compound & symmetry & system & functional & surface energy σ [J/m2] \\
\hline
Ni2 Pt1 & C2/m, No. 12 & (100) surface plane, 3.9-Å-thick slab & r2SCAN & 2.10 \\